Simulation summary

- Cd4 Hf1 O8 Sn1 [P2/m, monoclinic], at p = 5 GPa: DFT-PBEsol conduction-band effective mass 0.18 mₑ
- ordered ZnSn0.5Ge0.5O3 [R3, rhombohedral], uniaxially strained by +2% along [0001]: DFT-PBE conduction-band effective mass 0.21 mₑ
- MnO2 [P42nm], -2% biaxial strain in the (001) plane: DFT-PBE conduction-band effective mass 1.17 mₑ
- ReO3-type WO3, uniaxially strained by -4.5% along [001]: DFT (r2SCAN) (remark: doubtful) conduction-band effective mass 0.26 mₑ; vs expt.: unstrained WO3 (P21/c): electron mass = 0.9 m_e (298 K, approximate value)
- Ca2 O8 P2 Sr1 [R-3m, rhombohedral], uniaxially strained by +1.2% along [0001]: DFT (r2SCAN) conduction-band effective mass 1.52 mₑ
- ordered Hf0.5Zr0.5O2 [P-4m2, tetragonal], +3% [110] uniaxial strain, lateral dimensions fixed: SCAN conduction-band effective mass 0.86 mₑ
- Ba1 Cd2 P2 [P-3m1, trigonal], ε_biax = +1% in the (11-20) plane: DFT (r2SCAN) (remark: doubtful) conduction-band effective mass 0.15 mₑ
- C3 Hf1 Si2 [P3m1, trigonal]: DFT-PBE conduction-band effective mass 0.78 mₑ